Mn4HgPb in P-6m2, -2.4% biaxial strain in the (10-10) plane
functional: PBEsol
magnetic moment: 0.06 μ_B/atom

Al4Mo3Ti3 in Amm2, no. 38
functional: r²SCAN
N(E) within ~0.2 eV of EF: 0.365 states/eV per atom

ordered Al0.75In0.25 in I4/mmm, no. 139, +2% biaxial strain in the (001) plane
functional: r²SCAN
remark: doubtful: the k-mesh, or the interpolation on it, may be too coarse
E(ε) − E(0): 2.873 meV per atom
average in-plane stress (σxx + σyy)/2 (tensile > 0): 1.507 GPa

FeScLa2O6 in P4/mmm, no. 123, at 9 GPa
functional: TPSS
calculated bandgap: 0.00 eV

ordered KCl0.5Br0.5 in R-3m, no. 166, +0.5% biaxial strain in the (0001) plane
functional: r²SCAN+D3(BJ)
remark: doubtful
harmonic mean of the directional hole effective masses: 1.774 m0

Zn5CdS5Se in P3m1, no. 156
functional: MACE-MPA-0 (machine-learned potential)
minimum optical phonon frequency ω_min at the Γ point (imaginary modes negative): 32.77 cm^-1

wurtzite SiGe in P63mc, -1.2% uniaxial strain along [11-20]
functional: GFN1-xTB (tight binding)
minimum optical phonon frequency ω_min at the Γ point (imaginary modes negative): 62.00 cm^-1

SnCaSe2Te, two-dimensional structure
functional: optB86b-vdW
N(E) within ~0.2 eV of EF: 0.878 states/eV per atom